compound	theory	remark	reaction enthalpy at 298 K [kJ/mol]
the gas-phase reaction Al(N(CH3)2)F2 → AlF2 + N(CH3)2	optB88-vdW//PBE0-D3(BJ)	not checked against measurements	360.6